{"formula": "Sn₄Ni₃Co", "sg": "No. 10", "xc": "MACE-MPA-0 (machine-learned potential)", "cell volume per atom [Å³ per atom]": 17.5}
{"formula": "Ti₂ZrHfO₈", "sg": "No. 12", "case": "biaxially strained by +1% in the (100) plane", "xc": "r2SCAN meta-GGA", "longest Hf bond length in the first coordination shell [Å]": 2.092, "lattice strain Δd/d0 of the (100) planes [%]": -1.230}
{"formula": "rhombohedral GaF₃", "xc": "r2SCAN meta-GGA", "elastic modulus C33 [GPa]": 154.0, "elastic modulus C44 [GPa]": 76.28, "isotropic Poisson ratio (VRH)": 0.108, "longitudinal wave speed cL in a polycrystal [km/s]": 5.108, "polycrystalline shear wave velocity [km/s]": 3.385, "Debye temperature ΘD from the average sound velocity [K]": 488.1}
{"formula": "Al₂CoMn", "sg": "No. 123", "xc": "DFT (PBE)", "density of states within about 0.2 eV of the Fermi energy [states/eV per atom]": 0.637, "average vF [10⁵ m/s]": 2.994, "spin polarization around the Fermi energy [%]": -66.39, "maximum atom-resolved spin moment [Bohr magnetons]": 1.834}
{"formula": "InGa3TeSe3", "sg": "P3m1", "case": "+3.6% shear strain between [1-100] and [11-20]", "xc": "r²SCAN+D3(BJ)-ATM", "hole conductivity effective mass (directional harmonic mean) [m0]": 0.266, "E_strain [meV atom⁻¹]": 3.423, "shear stress component [GPa]": 1.114}
{"formula": "VCoSr₂O₆", "sg": "No. 8", "xc": "r2SCAN meta-GGA", "maximum atom-resolved spin moment [Bohr magnetons]": 2.960}
{"formula": "Sr2MgMoO6", "sg": "I4/m", "xc": "DFT (PBE)", "static k value": 26.7}
{"formula": "FeNi", "sg": "Pm-3m", "case": "on the lattice of FePd", "xc": "revTPSS", "density of states within about 0.2 eV of the Fermi energy [states/eV per atom]": 1.624, "spin polarization around the Fermi energy [%]": -78.11, "maximum atom-resolved spin moment [Bohr magnetons]": 3.086, "measured": "unstrained Fe0.5Ni0.5 (alloy, Fm-3m): ordered moment = 2.6 μB (for Fe, neutron diffraction and magnetometry)"}